Simulation summary

| Compound | Space group | Theory | Remark | Result |
|---|---|---|---|---|
| orthorhombic Rb3RhO3 | Cmcm, orthorhombic | DFT-HSE06 | - | computed direct band gap 2.62 eV; computed band-gap energy (incl. SOC) 2.53 eV |
| orthorhombic WRhIr2 | Amm2, orthorhombic | DFT-r2SCAN | - | Bader volume averaged over W sites 12.3 Å^3; Bader volume averaged over Rh sites 13.8 Å^3; Bader volume averaged over Ir sites 15.6 Å^3 |
| Na2CeNpN4 | P2/m | DFT-r2SCAN | - | electron effective mass along b 2.0 m_e; effective mass mn* for electrons 7° away from the c axis 3.3 m_e; effective mass of electrons at an angle of 7° to the normal of the (100) plane 19 m_e |
| hexagonal La5Sn3Br | P6_3/mcm, hexagonal | DFT-r2SCAN | - | principal EFG component Vzz at the Sn site 8.65 ×10²¹ V/m²; Sn quadrupolar asymmetry parameter ηQ 0.01; principal EFG component Vzz at the Br site -2.27 ×10²¹ V/m²; Br quadrupolar asymmetry parameter ηQ 0.00; absolute value of eQV_zz/h at the bromine nucleus 17.0 MHz; maximum bromine nuclear quadrupole resonance (NQR) frequency 8.48 MHz |
| orthorhombic ZrTi2Ru | Immm, orthorhombic | DFT-r2SCAN | - | CIELAB lightness 81; CIELAB a* (+ red, − green) -2; b* (CIELAB color) 2; C* value in CIELAB color space 3 |
| monoclinic Ni2Si(P2O7)2 | C2/c, monoclinic | DFT-HSE06 | - | magnitude of the largest Ni magnetic moment within atomic spheres 1.74 Bohr magnetons |
| tetragonal CuMg14AlO16 | P4/mmm, tetragonal | DFT-r2SCAN | - | c-axis hole mass mh,c 1.3 m_e |
| tetragonal Zr6RuPt | I4/mmm, tetragonal | DFT-r2SCAN | metallic, and in good metals electrons carry most of the heat | ratio of bulk to shear moduli (K/G) 2.74; speed of longitudinal sound waves 4.60 km s⁻¹; transverse speed of sound 2.28 km s⁻¹; mean sound velocity vm 2.56 km s⁻¹; Debye characteristic temperature 278 K; theoretical minimum κL 0.68 W m-1 K-1 |